First-principles data

## Pt2Mo-type MoNi2 in Immm, (110) surface
r2SCAN meta-GGA results
energy of fluorine adsorption with the regularized-restored SCAN (r²SCAN) functional: -1.17 eV

## trigonal Ga$_2$VTi$_3$N$_2$ in P3m1, no. 156, (10$\bar{1}$0) surface plane
r2SCAN meta-GGA results
energy of fluorine adsorption with the regularized-restored SCAN (r²SCAN) functional: -1.982 eV